Computed values

ordered Al<sub>0.6</sub>In<sub>0.4</sub>P<sub>0.8</sub>Sb<sub>0.2</sub> (P1, No. 1) / GGA-PBEsol / static permittivity 12.7
Sr<sub>2</sub>AuO<sub>2</sub>Cl (R-3m, No. 166) / r2SCAN+D3(BJ) / static permittivity 7.8